Computed values

When cubic NbIr7 (Fm-3m, #225) is calculated with DFT-r2SCAN, the ΔE_f is -0.29 eV/atom. We ran rVV10 on monoclinic LuSbI6 (C2, #5) and found that its theoretical lowest direct bandgap is 2.327 eV. We ran PET-OMat-S (machine-learned potential) on monoclinic Na4AlInI6 (C2/m, #12) and found that its isotropic shear modulus μ (Hill approximation) is 7.06 GPa, its polycrystalline Young's modulus (Hill) is 18.18 GPa, its maximum zone-centre vibrational frequency of the computational cell is 148.6 cm^-1, its ΔH_mix relative to Na2AlI3 (Immm) and Na2InI3 (Immm) is 0.467 meV atom⁻¹, its ν_H is 0.288 and its longitudinal wave velocity of the polycrystalline aggregate is 2.522 km/s. We ran DFT-PBEsol on tetragonal La2CuZnAl6 (P4mm, #99) and found that its isotropic shear modulus μ (Hill approximation) is 52.31 GPa, its polycrystalline Young's modulus (Hill) is 129.8 GPa, its C11 is 145.3 GPa, its C12 is 34.62 GPa, its C13 is 65.99 GPa and its C33 is 127.2 GPa. We ran SevenNet-0 (machine-learned potential) on In3AlSb2Te6 (C2/m) and found that its ΔE_f is -0.25 eV/atom. We ran rev-vdW-DF2 on monoclinic SnGe5S2Te4 (Cm, #8) (+1% [100] uniaxial strain) and found that its theoretical electronic band gap is 0.37 eV. When tetragonal Li2ClBr (P-4m2, #115) is calculated with PET-OMAD-S (machine-learned potential), the cell volume per atom is 22.2 Å³/atom. We ran r2SCAN+rVV10 on hexagonal W3MoSe8 (P-6m2, #187) ((0001) biaxial strain, ε = -1.2%) and found that its a-axis lattice constant is 3.261 Å, its c is 26.42 Å, its ρ_calc is 8.728 g/cm^3, its ⟨d_NN⟩ is 2.522 Å, its shortest Se nearest-neighbour distance is 2.519 Å and its maximum first-shell bond length around selenium is 2.523 Å. When orthorhombic CdPbSe2 (Pmc21, #26) is calculated with HSE12s, the theoretical lowest direct bandgap is 2.385 eV and the harmonic average of the effective mass of holes over crystal directions is 0.587 m₀. We ran PET-OMat-S (machine-learned potential) on monoclinic Mg2SnTe2Se2 (P2, #3) (6 GPa) and found that its cell volume per atom is 27.3 Å³/atom. We ran DFT-PBEsol on Mg3La (Fm-3m) and found that its e-ph coupling constant is 0.285 and its electronic mean free path ℓ at 300 K is 8.468 nm. When trigonal TiMoSi2C4 (P3m1, #156) (12 GPa) is calculated with DFT-PBEsol (remark: without LO-TO splitting), the ω_max(Γ) is 815 cm^-1. When cubic RbNa2P (Fm-3m, #225) is calculated with DFT (LDA), the cell volume per atom is 23.1 Å³/atom. We ran DFT (LDA) on Ir2PtNi (I-4m2) and found that its average DOS within approximately ±0.2 eV of the Fermi level is 1.130 states/eV per atom and its average Fermi velocity is 3.505 10⁵ m/s. When rhombohedral VWO2 (R-3m, #166) is calculated with DFT-r2SCAN, the lowest zone-centre optic mode frequency (negative when imaginary) is 140.8 cm^-1. We ran GFN1-xTB (tight binding) on rhombohedral In2Al5P3As4 (R3m, #160) (-4.5% [0001] uniaxial strain) and found that its cell volume per atom is 22.3 Å³/atom.